Computed values

| crystal | case | functional | remark | result |
|---|---|---|---|---|
| Mg-Ti co-doped wurtzite AlN with 16.7% Mg and 16.7% Ti on the cation sites | (0001) film with εxx = εyy = +1% in the film plane, one Al32Mg8Ti8N48 SQS supercell, all dipoles reversed together via the layered hexagonal structure | r²SCAN | not checked against measurements | energy barrier for polarization reversal 195.1 meV per formula unit; energy of the switched state relative to the initial state, with the dopant sites unchanged -1.2 meV per formula unit; c-axis spontaneous polarization, half the polarization change on switching 119.0 μC/cm² |
| yttrium-doped HfO2 in the polar Pca2_1 phase, Y on 6.25% of cation sites with compensating V_O on 1.56% of O sites | (111) film under -2% biaxial strain, one quasirandom Hf30Y2O63 supercell, lowest of the unconstrained polarization-reversal paths found, 32 f.u. reversed | r²SCAN+rVV10 | not checked against measurements | energy barrier for polarization reversal 36.3 meV per formula unit |
| polar orthorhombic (Pca21) HfO2 with Sc on 6.25% of the cation sites and compensating vacancies on 1.56% of the O sites | (001) film at +2% biaxial strain, one quasi-random Hf30Sc2O63 cell, uniform polarization reversal through the tetragonal structure | HSE06 on r²SCAN+rVV10 geometries | not checked against measurements; the tetragonal structure is no minimum here, so the path may pass by others | energy barrier for polarization reversal 52.6 meV per formula unit |
| wurtzite Al0.75Sc0.25N with Si on 2.08% of the cation sites and C on 2.08% of the anion sites | 0 GPa, one Al35Sc12SiCN47 quasirandom supercell, lowest of the unconstrained ferroelectric switching paths found, 48 formula units | GGA-PBEsol | not checked against measurements | energy barrier for polarization reversal 72.5 meV per formula unit |
| polar orthorhombic (Pca21) HfO2 with Sn on 6.25% of the cation sites | (001) film under +2% biaxial strain, one quasirandom Hf30Sn2O64 supercell, lowest of the unconstrained polarization-reversal paths found, 32 f.u. reversed | HSE06 on r²SCAN+rVV10 geometries | not checked against measurements; the path passes a structure below both polar states; its saddle is one of uniform reversal | energy barrier for polarization reversal 3.4 meV per formula unit |
| polar orthorhombic (Pca21) ZrO2 with Ce on 12.5% of the cation sites | (001) film at 0% biaxial strain, one quasi-random Zr28Ce4O64 cell, uniform polarization reversal with the polar and spacer layers swapping roles | r²SCAN+rVV10 | not checked against measurements | energy barrier for polarization reversal 25.8 meV per formula unit; energy of the switched state relative to the initial state, with the dopant sites unchanged 5.2 meV per formula unit; c-axis spontaneous polarization, half the polarization change on switching 47.4 μC/cm² |
| gallium-doped Hf0.5Zr0.5O2 in the polar Pca2_1 phase, Ga on 12.5% of cation sites with compensating V_O on 3.12% of O sites | uniform cation-plane-crossing switching path through Pbcm (oxygen crosses), (001) film, ε_biax = +2%, one quasirandom Hf14Zr14Ga4O62 cell | r²SCAN+rVV10 | not checked against measurements; the polar phase is strongly distorted; includes an atom's hop to another site | energy barrier for polarization reversal 172.5 meV per formula unit; energy of the switched state relative to the initial state, with the dopant sites unchanged 16.5 meV per formula unit; c-axis spontaneous polarization, half the polarization change on switching 79.2 μC/cm² |
| wurtzite polymorph of ZnS | stress-free, uniform polarization reversal through the layered hexagonal structure | GGA-PBEsol | not checked against measurements | energy barrier for polarization reversal 341.2 meV per formula unit |
| Li-Hf co-doped wurtzite GaN with 4.17% Li and 8.33% Hf on the cation sites | 0 GPa, one Ga42Hf4Li2N48 quasirandom supercell, lowest of the unconstrained ferroelectric switching paths found, 48 formula units | GGA-PBEsol | not checked against measurements | energy barrier for polarization reversal 89.6 meV per formula unit |
| wurtzite GaN with Mg on 16.7% of the cation sites and Ti on 16.7% of the cation sites | (0001) film at 0% biaxial strain, one quasi-random Ga32Mg8Ti8N48 cell, lowest unconstrained path found for polarization reversal in 48 formula units | HSE06 on r²SCAN+rVV10 geometries | not checked against measurements | energy barrier for polarization reversal 89.2 meV per formula unit |
| beryllium-doped ZrO2 in the polar Pca2_1 phase, Be on 3.12% of cation sites with compensating V_O on 1.56% of O sites | film orientation (111), biaxial strain -2%, one Zr31BeO63 SQS, switching path: uniform, via tetragonal | r²SCAN+rVV10 | not checked against measurements | energy barrier for polarization reversal 23.0 meV per formula unit; energy of the switched state relative to the initial state, with the dopant sites unchanged -2.7 meV per formula unit; c-axis spontaneous polarization, half the polarization change on switching 53.1 μC/cm²; Ps (⊥ film plane) 31.8 μC/cm² |
| Hf0.5Zr0.5O2, polar orthorhombic phase (Pca21) | (101) film under -3% biaxial strain, one quasirandom Hf16Zr16O64 supercell, lowest of the unconstrained polarization-reversal paths found, 32 f.u. reversed | HSE06 on r²SCAN+rVV10 geometries | not checked against measurements; the path passes a structure below both polar states; its saddle is one of uniform reversal | energy barrier for polarization reversal 8.8 meV per formula unit |
| Pca2₁ ZrO2 with Y on 6.25% and Nb on 6.25% of the cation sites | (001) film under +2% biaxial strain, one quasirandom Zr28Y2Nb2O64 supercell, lowest of the unconstrained polarization-reversal paths found, 32 f.u. reversed | GGA-PBEsol | not checked against measurements; the path passes a structure below both polar states; its saddle is one of uniform reversal | energy barrier for polarization reversal 10.3 meV per formula unit |
| Pca2₁ ZrO2 with Sr on 6.25% and Nb on 12.5% of the cation sites | at zero stress, one Zr26Nb4Sr2O64 SQS realization, spatially uniform switching, roles of polar and spacer layers exchanged | DFT-LDA | not checked against measurements | energy barrier for polarization reversal 30.5 meV per formula unit; energy of the switched state relative to the initial state, with the dopant sites unchanged 5.3 meV per formula unit; c-axis spontaneous polarization, half the polarization change on switching 52.2 μC/cm² |
| polar orthorhombic (Pca21) Hf0.5Zr0.5O2 with Sr on 3.12% of the cation sites and compensating vacancies on 1.56% of the O sites | (111) film at -2% biaxial strain, one quasi-random Zr16Hf15SrO63 cell, uniform polarization reversal with the polar and spacer layers swapping roles | HSE06 on r²SCAN+rVV10 geometries | not checked against measurements | energy barrier for polarization reversal 38.3 meV per formula unit |
| wurtzite AlN with Zn on 16.7% of the cation sites and Ti on 16.7% of the cation sites | (0001) film at +3% biaxial strain, one quasi-random Al32Zn8Ti8N48 cell, uniform polarization reversal through the layered hexagonal structure | HSE06 on r²SCAN+rVV10 geometries | not checked against measurements | energy barrier for polarization reversal 148.5 meV per formula unit |